Relaxed structures from a DFT study of Co (P63/mmc); in uniaxial strain normal to (11-20)

They can include metastable forms, forms that only their symmetry keeps from distorting, and reference structures, such as a clean host or a free molecule. Many lattices were held, and may come from another functional.

The crystal (Co, net moment 3.2 μB), relaxed in PBEsol with its uniaxial tensile strain held at 1.2% and no other strain:
{"group": "Cmcm", "cell": {"a": 2.487, "b": 4.256, "c": 3.969}, "sites": [["Co", "4c", 0, 0.332, 0.75]]}

The crystal (Co, net moment 3.2 μB), relaxed in PBEsol with its uniaxial tensile strain held at 3% and no other strain:
{"group": "Cmcm", "cell": {"a": 2.531, "b": 4.256, "c": 3.969}, "sites": [["Co", "4c", 0, 0.17, 0.25]]}

The crystal (Co, net moment 3.2 μB), relaxed in PBEsol with its uniaxial tensile strain held at 6% and no other strain:
{"group": "Cmcm", "cell": {"a": 2.605, "b": 4.256, "c": 3.969}, "sites": [["Co", "4c", 0, 0.1742, 0.25]]}

The crystal (Co, net moment 3.3 μB), relaxed in PBEsol with its uniaxial tensile strain held at 9% and no other strain:
{"group": "Cmcm", "cell": {"a": 2.678, "b": 4.256, "c": 3.969}, "sites": [["Co", "4c", 0, 0.1782, 0.25]]}

The crystal (Co, net moment 3.3 μB), relaxed in PBEsol with its uniaxial tensile strain held at 12% and no other strain:
{"group": "Cmcm", "cell": {"a": 2.752, "b": 4.256, "c": 3.969}, "sites": [["Co", "4c", 0, 0.1831, 0.25]]}

The crystal (Co, net moment 3.4 μB), relaxed in PBEsol with its uniaxial tensile strain held at 15% and no other strain:
{"group": "Cmcm", "cell": {"a": 2.826, "b": 4.256, "c": 3.969}, "sites": [["Co", "4c", 0, 0.1899, 0.25]]}

The crystal (Co, net moment 3.5 μB), relaxed in PBEsol with its uniaxial tensile strain held at 18% and no other strain:
{"group": "Cmcm", "cell": {"a": 2.9, "b": 4.256, "c": 3.969}, "sites": [["Co", "4c", 0, 0.1974, 0.25]]}

The crystal (Co, net moment 3.5 μB), relaxed in PBEsol with its uniaxial tensile strain held at 21% and no other strain:
{"group": "Cmcm", "cell": {"a": 2.973, "b": 4.256, "c": 3.969}, "sites": [["Co", "4c", 0, 0.2974, 0.75]]}

The crystal (Co, net moment 3.6 μB), relaxed in PBEsol with its uniaxial tensile strain held at 24% and no other strain:
{"group": "Cmcm", "cell": {"a": 3.047, "b": 4.256, "c": 3.969}, "sites": [["Co", "4c", 0, 0.2079, 0.25]]}

The crystal (Co, net moment 3.6 μB), relaxed in PBEsol with its uniaxial tensile strain held at 27% and no other strain:
{"group": "Cmcm", "cell": {"a": 3.121, "b": 4.256, "c": 3.969}, "sites": [["Co", "4c", 0, 0.2865, 0.75]]}

The crystal (Co, net moment 3.7 μB), relaxed in PBEsol with its uniaxial tensile strain held at 30% and no other strain:
{"group": "Cmcm", "cell": {"a": 3.194, "b": 4.256, "c": 3.969}, "sites": [["Co", "4c", 0, 0.2163, 0.25]]}

The crystal (Co, net moment 3.7 μB), relaxed in PBEsol with its uniaxial tensile strain held at 33% and no other strain:
{"group": "Cmcm", "cell": {"a": 3.268, "b": 4.256, "c": 3.969}, "sites": [["Co", "4c", 0, 0.2219, 0.25]]}

The crystal (Co, net moment 3.7 μB), relaxed in PBEsol with its uniaxial tensile strain held at 36% and no other strain:
{"group": "Cmcm", "cell": {"a": 3.342, "b": 4.256, "c": 3.969}, "sites": [["Co", "4c", 0, 0.2293, 0.25]]}

The crystal (Co, net moment 3.7 μB), relaxed in PBEsol with its uniaxial tensile strain held at 39% and no other strain:
{"group": "Cmcm", "cell": {"a": 3.416, "b": 4.256, "c": 3.969}, "sites": [["Co", "4c", 0, 0.236, 0.25]]}

The crystal (Co, net moment 3.8 μB), relaxed in PBEsol with its uniaxial tensile strain held at 42% and no other strain:
{"group": "Cmcm", "cell": {"a": 3.489, "b": 4.256, "c": 3.969}, "sites": [["Co", "4c", 0, 0.2443, 0.25]]}

The crystal (Co, net moment 3.8 μB), relaxed in PBEsol with its uniaxial tensile strain held at 45% and no other strain:
{"group": "Cmcm", "cell": {"a": 3.563, "b": 4.256, "c": 3.969}, "sites": [["Co", "4c", 0, 0.2547, 0.25]]}

The crystal (Co, net moment 3.8 μB), relaxed in PBEsol with its uniaxial tensile strain held at 48% and no other strain:
{"group": "Cmcm", "cell": {"a": 3.637, "b": 4.256, "c": 3.969}, "sites": [["Co", "4c", 0, 0.2646, 0.25]]}

The crystal (Co, net moment 3.8 μB), relaxed in PBEsol with its uniaxial tensile strain held at 51% and no other strain:
{"group": "Cmcm", "cell": {"a": 3.711, "b": 4.256, "c": 3.969}, "sites": [["Co", "4c", 0, 0.2721, 0.25]]}

The crystal (Co, net moment 3.8 μB), relaxed in PBEsol with its uniaxial tensile strain held at 57% and no other strain:
{"group": "Cmcm", "cell": {"a": 3.858, "b": 4.256, "c": 3.969}, "sites": [["Co", "4c", 0, 0.2835, 0.25]]}

The crystal (Co, net moment 3.8 μB), relaxed in PBEsol with its uniaxial tensile strain held at 60% and no other strain:
{"group": "Cmcm", "cell": {"a": 3.932, "b": 4.256, "c": 3.969}, "sites": [["Co", "4c", 0, 0.3005, 0.25]]}

The crystal (Co, net moment 3.8 μB), relaxed in PBEsol with its uniaxial tensile strain held at 54% and no other strain:
{"group": "Cmcm", "cell": {"a": 3.784, "b": 4.256, "c": 3.969}, "sites": [["Co", "4c", 0, 0.2745, 0.25]]}

The crystal (Co, net moment 3.8 μB), relaxed in PBEsol with its uniaxial tensile strain held at 49.5% and no other strain:
{"group": "Cmcm", "cell": {"a": 3.674, "b": 4.256, "c": 3.969}, "sites": [["Co", "4c", 0, 0.2674, 0.25]]}

The crystal (Co, net moment 3.8 μB), relaxed in PBEsol with its uniaxial tensile strain held at 50.25% and no other strain:
{"group": "Cmcm", "cell": {"a": 3.692, "b": 4.256, "c": 3.969}, "sites": [["Co", "4c", 0, 0.2682, 0.25]]}

The crystal (Co, net moment 3.5 μB), relaxed in r2SCAN with its uniaxial tensile strain held at 1.2% and no other strain:
{"group": "Cmcm", "cell": {"a": 2.499, "b": 4.277, "c": 4.014}, "sites": [["Co", "4c", 0, 0.1698, 0.25]]}

The crystal (Co, net moment 3.5 μB), relaxed in r2SCAN with its uniaxial tensile strain held at 3% and no other strain:
{"group": "Cmcm", "cell": {"a": 2.543, "b": 4.277, "c": 4.014}, "sites": [["Co", "4c", 0, 0.1751, 0.25]]}

The crystal (Co, net moment 3.8 μB), relaxed in r2SCAN with its uniaxial tensile strain held at 6% and no other strain:
{"group": "Cmcm", "cell": {"a": 2.617, "b": 4.277, "c": 4.014}, "sites": [["Co", "4c", 0, 0.2502, 0.25]]}

The crystal (Co, net moment 3.5 μB), relaxed in r2SCAN with its uniaxial tensile strain held at 2.1% and no other strain:
{"group": "Cmcm", "cell": {"a": 2.521, "b": 4.277, "c": 4.014}, "sites": [["Co", "4c", 0, 0.1726, 0.25]]}

The crystal (Co, net moment 3.5 μB), relaxed in r2SCAN with its uniaxial tensile strain held at 2.55% and no other strain:
{"group": "Cmcm", "cell": {"a": 2.532, "b": 4.277, "c": 4.014}, "sites": [["Co", "4c", 0, 0.174, 0.25]]}

The crystal (Co, net moment 3.6 μB), relaxed in r2SCAN with its uniaxial tensile strain held at 3.75% and no other strain:
{"group": "Cmcm", "cell": {"a": 2.562, "b": 4.277, "c": 4.014}, "sites": [["Co", "4c", 0, 0.1784, 0.25]]}

The crystal (Co, net moment 3.8 μB), relaxed in r2SCAN with its uniaxial tensile strain held at 4.88% and no other strain:
{"group": "Cmcm", "cell": {"a": 2.59, "b": 4.277, "c": 4.014}, "sites": [["Co", "4c", 0, 0.2505, 0.25]]}

The crystal (Co, net moment 3.6 μB), relaxed in r2SCAN with its uniaxial tensile strain held at 4.5% and no other strain:
{"group": "Cmcm", "cell": {"a": 2.58, "b": 4.277, "c": 4.014}, "sites": [["Co", "4c", 0, 0.1821, 0.25]]}

The crystal (Co, net moment 3.3 μB), relaxed in RPBE with its uniaxial tensile strain held at 1.2% and no other strain:
{"group": "Cmcm", "cell": {"a": 2.547, "b": 4.358, "c": 4.071}, "sites": [["Co", "4c", 0, 0.1682, 0.25]]}

The crystal (Co, net moment 3.3 μB), relaxed in RPBE with its uniaxial tensile strain held at 3% and no other strain:
{"group": "Cmcm", "cell": {"a": 2.592, "b": 4.358, "c": 4.071}, "sites": [["Co", "4c", 0, 0.1706, 0.25]]}

The crystal (Co, net moment 3.4 μB), relaxed in RPBE with its uniaxial tensile strain held at 6% and no other strain:
{"group": "Cmcm", "cell": {"a": 2.667, "b": 4.358, "c": 4.071}, "sites": [["Co", "4c", 0, 0.1757, 0.25]]}

The crystal (Co, net moment 3.4 μB), relaxed in RPBE with its uniaxial tensile strain held at 9% and no other strain:
{"group": "Cmcm", "cell": {"a": 2.743, "b": 4.358, "c": 4.071}, "sites": [["Co", "4c", 0, 0.1816, 0.25]]}

The crystal (Co, net moment 3.5 μB), relaxed in RPBE with its uniaxial tensile strain held at 12% and no other strain:
{"group": "Cmcm", "cell": {"a": 2.818, "b": 4.358, "c": 4.071}, "sites": [["Co", "4c", 0, 0.1892, 0.25]]}

The crystal (Co, net moment 3.6 μB), relaxed in RPBE with its uniaxial tensile strain held at 15% and no other strain:
{"group": "Cmcm", "cell": {"a": 2.894, "b": 4.358, "c": 4.071}, "sites": [["Co", "4c", 0, 0.1995, 0.25]]}

The crystal (Co, net moment 3.6 μB), relaxed in RPBE with its uniaxial tensile strain held at 18% and no other strain:
{"group": "Cmcm", "cell": {"a": 2.969, "b": 4.358, "c": 4.071}, "sites": [["Co", "4c", 0, 0.2066, 0.25]]}

The crystal (Co, net moment 3.7 μB), relaxed in RPBE with its uniaxial tensile strain held at 21% and no other strain:
{"group": "Cmcm", "cell": {"a": 3.045, "b": 4.358, "c": 4.071}, "sites": [["Co", "4c", 0, 0.2137, 0.25]]}

The crystal (Co, net moment 3.7 μB), relaxed in RPBE with its uniaxial tensile strain held at 24% and no other strain:
{"group": "Cmcm", "cell": {"a": 3.12, "b": 4.358, "c": 4.071}, "sites": [["Co", "4c", 0, 0.2214, 0.25]]}

The crystal (Co, net moment 3.8 μB), relaxed in RPBE with its uniaxial tensile strain held at 27% and no other strain:
{"group": "Cmcm", "cell": {"a": 3.196, "b": 4.358, "c": 4.071}, "sites": [["Co", "4c", 0, 0.2291, 0.25]]}

The crystal (Co, net moment 3.8 μB), relaxed in RPBE with its uniaxial tensile strain held at 30% and no other strain:
{"group": "Cmcm", "cell": {"a": 3.271, "b": 4.358, "c": 4.071}, "sites": [["Co", "4c", 0, 0.2461, 0.25]]}

The crystal (Co, net moment 3.8 μB), relaxed in RPBE with its uniaxial tensile strain held at 33% and no other strain:
{"group": "Fmmm", "cell": {"a": 3.347, "b": 4.071, "c": 4.358}, "sites": [["Co", "4a", 0, 0, 0]]}

The crystal (Co, net moment 3.8 μB), relaxed in RPBE with its uniaxial tensile strain held at 31.5% and no other strain:
{"group": "Cmcm", "cell": {"a": 3.309, "b": 4.358, "c": 4.071}, "sites": [["Co", "4c", 0, 0.253, 0.25]]}

The crystal (Co, net moment 3.8 μB), relaxed in RPBE with its uniaxial tensile strain held at 36% and no other strain:
{"group": "Fmmm", "cell": {"a": 3.422, "b": 4.071, "c": 4.358}, "sites": [["Co", "4a", 0, 0, 0]]}

The crystal (Co, net moment 3.9 μB), relaxed in RPBE with its uniaxial tensile strain held at 39% and no other strain:
{"group": "Cmcm", "cell": {"a": 3.498, "b": 4.358, "c": 4.071}, "sites": [["Co", "4c", 0, 0.2501, 0.25]]}

The crystal (Co, net moment 3.9 μB), relaxed in RPBE with its uniaxial tensile strain held at 42% and no other strain:
{"group": "Cmcm", "cell": {"a": 3.573, "b": 4.358, "c": 4.071}, "sites": [["Co", "4c", 0, 0.2498, 0.25]]}

The crystal (Co, net moment 3.9 μB), relaxed in RPBE with its uniaxial tensile strain held at 45% and no other strain:
{"group": "Fmmm", "cell": {"a": 3.649, "b": 4.071, "c": 4.358}, "sites": [["Co", "4a", 0, 0, 0]]}

The crystal (Co, net moment 3.9 μB), relaxed in RPBE with its uniaxial tensile strain held at 48% and no other strain:
{"group": "Cmcm", "cell": {"a": 3.724, "b": 4.358, "c": 4.071}, "sites": [["Co", "4c", 0, 0.2498, 0.25]]}

The crystal (Co, net moment 3.9 μB), relaxed in RPBE with its uniaxial tensile strain held at 51% and no other strain:
{"group": "Cmcm", "cell": {"a": 3.8, "b": 4.358, "c": 4.071}, "sites": [["Co", "4c", 0, 0.2492, 0.25]]}

The crystal (Co, net moment 3.9 μB), relaxed in RPBE with its uniaxial tensile strain held at 54% and no other strain:
{"group": "Cmcm", "cell": {"a": 3.875, "b": 4.358, "c": 4.071}, "sites": [["Co", "4c", 0, 0.2479, 0.25]]}

The crystal (Co, net moment 3.9 μB), relaxed in RPBE with its uniaxial tensile strain held at 57% and no other strain:
{"group": "Cmcm", "cell": {"a": 3.951, "b": 4.358, "c": 4.071}, "sites": [["Co", "4c", 0, 0.2446, 0.25]]}

The crystal (Co, net moment 3.9 μB), relaxed in RPBE with its uniaxial tensile strain held at 60% and no other strain:
{"group": "Cmcm", "cell": {"a": 4.026, "b": 4.358, "c": 4.071}, "sites": [["Co", "4c", 0, 0.2227, 0.25]]}

The crystal (Co, net moment 3.9 μB), relaxed in RPBE with its uniaxial tensile strain held at 69% and no other strain:
{"group": "Cmcm", "cell": {"a": 4.253, "b": 4.358, "c": 4.071}, "sites": [["Co", "4c", 0, 0.1754, 0.25]]}

The crystal (Co, net moment 3.5 μB), relaxed in RPBE with its uniaxial tensile strain held at 13.5% and no other strain:
{"group": "Cmcm", "cell": {"a": 2.856, "b": 4.358, "c": 4.071}, "sites": [["Co", "4c", 0, 0.1949, 0.25]]}

The crystal (Co, net moment 3.5 μB), relaxed in RPBE with its uniaxial tensile strain held at 12.75% and no other strain:
{"group": "Cmcm", "cell": {"a": 2.837, "b": 4.358, "c": 4.071}, "sites": [["Co", "4c", 0, 0.1927, 0.25]]}

The crystal (Co, net moment 3.5 μB), relaxed in RPBE with its uniaxial tensile strain held at 14.25% and no other strain:
{"group": "Cmcm", "cell": {"a": 2.875, "b": 4.358, "c": 4.071}, "sites": [["Co", "4c", 0, 0.1975, 0.25]]}

The crystal (Co, net moment 3.7 μB), relaxed in RPBE with its uniaxial tensile strain held at 19.5% and no other strain:
{"group": "Cmcm", "cell": {"a": 3.007, "b": 4.358, "c": 4.071}, "sites": [["Co", "4c", 0, 0.2106, 0.25]]}

The crystal (Co, net moment 3.8 μB), relaxed in RPBE with its uniaxial tensile strain held at 25.5% and no other strain:
{"group": "Cmcm", "cell": {"a": 3.158, "b": 4.358, "c": 4.071}, "sites": [["Co", "4c", 0, 0.2276, 0.25]]}

The crystal (Co, net moment 3.8 μB), relaxed in RPBE with its uniaxial tensile strain held at 28.5% and no other strain:
{"group": "Cmcm", "cell": {"a": 3.234, "b": 4.358, "c": 4.071}, "sites": [["Co", "4c", 0, 0.2376, 0.25]]}

The crystal (Co, net moment 3.8 μB), relaxed in RPBE with its uniaxial tensile strain held at 29.25% and no other strain:
{"group": "Cmcm", "cell": {"a": 3.252, "b": 4.358, "c": 4.071}, "sites": [["Co", "4c", 0, 0.2512, 0.25]]}

The crystal (Co, net moment 3.9 μB), relaxed in RPBE with its uniaxial tensile strain held at 67.5% and no other strain:
{"group": "Cmcm", "cell": {"a": 4.215, "b": 4.358, "c": 4.071}, "sites": [["Co", "4c", 0, 0.2168, 0.25]]}

The crystal (Co, net moment 3.9 μB), relaxed in RPBE with its uniaxial tensile strain held at 66% and no other strain:
{"group": "Cmcm", "cell": {"a": 4.177, "b": 4.358, "c": 4.071}, "sites": [["Co", "4c", 0, 0.2165, 0.25]]}

The crystal (Co, net moment 3.9 μB), relaxed in RPBE with its uniaxial tensile strain held at 63% and no other strain:
{"group": "Cmcm", "cell": {"a": 4.102, "b": 4.358, "c": 4.071}, "sites": [["Co", "4c", 0, 0.2206, 0.25]]}
